DFT results

Task: estimate the WC result for Ga_Zn (site 2 of 2) in ordered Mg0.2Cd0.4Zn0.4O in #8 (1-in-6 replacement) (remark: doubtful: it includes the strain energy of another functional's geometry).
Answer: ΔE_sub -0.80 eV

Q: What does r2SCAN give for a (10-10)-oriented Sr2CaAg6 surface in #191 (21.2 Å thick film)?
A: The average nearest-neighbor distance is 2.923 angstrom, the slab thickness between the outermost nuclei is 18.94 angstrom and the shortest interatomic distance is 2.712 angstrom.

Task: estimate the HSE06 result for a (010)-oriented WMoIrAg surface in #25 (20.2 Å thick film) (remark: doubtful: it includes the strain energy of another functional's geometry).
Answer: γ_surf 2.22 J m-2

Task: estimate the HSE06 result for Y_i^{0} in Y6Bi2Sb3Te in #12 (36-atom supercell, referenced to the pure elements) (remark: doubtful: it includes the strain energy of another functional's geometry).
Answer: formation energy 4.24 eV